Computed values

Cu2HgSiSe4 (I-42m, no. 121) / r2SCAN shifted to the HSE06 gap / real part of the refractive index at 589 nm with the electric field perpendicular to c: 3.31 / refractive index at 589 nm for light polarized along c: 3.25
SrMg11Pd (C2/m, no. 12) / r²SCAN / Pd 4d orbital occupancy per atom: 9.7 / occupied Pd 4d band center relative to the Fermi level: -3.04 eV
TiTaMnRh (P4mm, no. 99) / r²SCAN / Ti 3d orbital occupancy per atom: 2.8 / occupied Ti 3d band center relative to the Fermi level: -2.63 eV / Ta 5d orbital occupancy per atom: 3.9 / occupied Ta 5d band center relative to the Fermi level: -3.31 eV / Mn 3d orbital occupancy per atom: 6.0 / occupied Mn 3d band center relative to the Fermi level: -2.17 eV
Ru4ZnAl5 (P4/mmm, no. 123) / r²SCAN / D(EF): 0.58 per eV per atom
C11H10O3N2S (Cm, no. 8) / r2SCAN+rVV10 / energy above the convex hull: 242 meV/atom / cohesive energy: 5.00 eV atom⁻¹ / theoretical density: 1.62 g cm⁻³
Au2SnS3 (Cmc2_1, no. 36) / r2SCAN+rVV10 / average partial charge on gold by Bader partitioning: 0.15 e / average partial charge on tin by Bader partitioning: 1.57 e / average partial charge on sulfur by Bader partitioning: -0.62 e
NiZnGe (I4/mmm) / r²SCAN / wavelength of the reflectance dip: 720 nm / reflectance at the local minimum of the reflection spectrum: 57 %
NiCo2Te4 (C2/m, no. 12) / r²SCAN / net magnetic moment μ: 0.00 Bohr magnetons per atom
Sr2(HF)2(HF2)2(PF6)F (P4_122, no. 91) / r²SCAN / energy above the convex hull: 0.0 meV/atom / cohesive energy: 4.21 eV atom⁻¹ / theoretical density: 3.12 g cm⁻³
Sr2PtRhO6 (C2/m, no. 12) / r²SCAN / valence-band hole effective mass at an angle of 3° to the reciprocal axis a*: 0.92 m_0 / b-axis hole effective mass: 2.7 m_0 / m* of holes at 3° from the c-axis: 6.4 m_0
Mn3Al (Pmmm, no. 47) / r²SCAN / hyperbolic bandwidth: 0.00 eV / mean imaginary part of the interband dielectric function from 800 to 2500 nm: 38
Cu2HgCl4 (P-42m, no. 111) / r²SCAN / electron band mass: 0.37 m_0